With VASP (PBEsol with hybrid band edges), we obtain for a crystal of BAs grown at anion share 0.5 and a temperature of 900 °C, with beryllium doping of 10^17 per cm³ a log10 of the holes per cm³ of 16.95, a log10 of the solubility per cm³ of 19.22 and a supersaturation of -0.944 eV.
With r2SCAN, we obtain for CaAl2GeO6 (C2) a volume of 10.9 Å³ per atom.
With r2SCAN+rVV10, we obtain for Sc4Li3Po8 (P-3m1) a net magnetic moment of 0.00 μB per atom.
Calculations on Ba2H3Br (P-3m1) with r2SCAN yield a formation energy of -1.16 eV per atom.
With r2SCAN+rVV10, we obtain for Yb3BaSi5 (Cmcm) a volume of 22.3 Å³ per atom.
Calculations on MoS2 grown at 800 °C with anion share 0.7, incorporating 50% WS2 and 10^19.7 niobium atoms per cm³ with VASP (PBEsol with hybrid band edges) yield a log10 of the holes per cm³ of 18.53, an acceptor level of 0.182 eV, a log10 of the solubility per cm³ of 20.38 and a supersaturation of -0.346 eV.
With r2SCAN+rVV10, we obtain for the (001) surface of RuKAs (P4/nmm) a surface energy of 0.14 J/m².
With r2SCAN, we obtain for the (0001) surface of ZrTh2CsAs4 (R-3m) (alternative slab cut) a surface energy of 0.81 J/m².